DFT results

At the DFT (PBE) level, the (10-10) surface plane of rhombohedral RuNi (R-3m, No. 166) (4.5 Å slab) shows a surface energy γ of 2.51 J/m².